compound, symmetry, case, experiment, theory, result
Ni9O8F2, C2/m, transition: Curie, -, r2SCAN linear response, spin-wave bandwidth (linear response) 178 meV; spin-wave stiffness D from linear response 2361 meV Å²
rubidium cobalt trichloride, P4/mmm, -, -, r2SCAN linear response, spin-wave bandwidth (linear response) 90 meV; paramagnetic Curie temperature θp from linear-response theory -469 K; linear-response magnon speed 41.9 km s⁻¹
CuFeCr4S8, F-43m, -, -, r2SCAN linear response, spin-wave bandwidth (linear response) 91 meV; paramagnetic Curie temperature θp from linear-response theory -359 K; spin-wave stiffness D from linear response 415 meV Å²; mean-field Curie temperature from linear-response theory 465 K
BaFe2Se4, I4/m, -, -, r2SCAN linear response, spin-wave bandwidth (linear response) 227 meV; paramagnetic Curie temperature θp from linear-response theory -2092 K; linear-response magnon speed 101.3 km s⁻¹; molecular-field Néel point from a linear-response calculation 1867 K
T-lanthanum copper oxide, I4/mmm, -, -, r2SCAN linear response, spin-wave bandwidth (linear response) 531 meV; paramagnetic Curie temperature θp from linear-response theory -224 K; linear-response magnon speed 173.5 km s⁻¹; molecular-field Néel point from a linear-response calculation 479 K
FeAuF6, R-3, -, -, r2SCAN linear response, spin-wave bandwidth (linear response) 283 meV; paramagnetic Curie temperature θp from linear-response theory -403 K; spin-wave stiffness D from linear response 831 meV Å²; mean-field Curie temperature from linear-response theory 798 K
CsCoO2, I-42d, -, -, r2SCAN linear response, spin-wave bandwidth (linear response) 131 meV; paramagnetic Curie temperature θp from linear-response theory -694 K; linear-response magnon speed 46.0 km s⁻¹; molecular-field Néel point from a linear-response calculation 855 K
KFePdF6, Pmmm, -, -, r2SCAN linear response, spin-wave bandwidth (linear response) 434 meV; paramagnetic Curie temperature θp from linear-response theory -564 K; linear-response magnon speed 39.7 km s⁻¹
AgPdF3, R-3c, -, -, r2SCAN linear response, spin-wave bandwidth (linear response) 206 meV; paramagnetic Curie temperature θp from linear-response theory -618 K; linear-response magnon speed 77.0 km s⁻¹
YbCrAs, P4/nmm, -, -, r2SCAN linear response, spin-wave bandwidth (linear response) 223 meV; paramagnetic Curie temperature θp from linear-response theory -2208 K; linear-response magnon speed 72.0 km s⁻¹
SrFe2S4, I422, -, -, r2SCAN linear response, spin-wave bandwidth (linear response) 223 meV; paramagnetic Curie temperature θp from linear-response theory -2008 K; linear-response magnon speed 102.3 km s⁻¹
perovskite RbPdF3, -, -, -, r2SCAN linear response, spin-wave bandwidth (linear response) 369 meV; paramagnetic Curie temperature θp from linear-response theory -1010 K; linear-response magnon speed 139.8 km s⁻¹
potassium manganese trichloride, P4/mbm, -, KMnCl3 (tetragonal): Curie-Weiss temperature -122 K, r2SCAN linear response, spin-wave bandwidth (linear response) 19 meV; paramagnetic Curie temperature θp from linear-response theory -194 K; linear-response magnon speed 8.6 km s⁻¹
Ba4Fe6O13, I-43m, -, -, r2SCAN linear response, spin-wave bandwidth (linear response) 177 meV; paramagnetic Curie temperature θp from linear-response theory -1413 K; linear-response magnon speed 51.7 km s⁻¹
cobaltous sulfide, F-43m, -, CoS (P63/mmc): Curie-Weiss temperature -632 K, r2SCAN linear response, spin-wave bandwidth (linear response) 122 meV; paramagnetic Curie temperature θp from linear-response theory -759 K; linear-response magnon speed 43.4 km s⁻¹; molecular-field Néel point from a linear-response calculation 235 K
LiFe5S8, R-3m, -, -, r2SCAN linear response, spin-wave bandwidth (linear response) 252 meV; paramagnetic Curie temperature θp from linear-response theory -1692 K; mean-field Curie temperature from linear-response theory 1377 K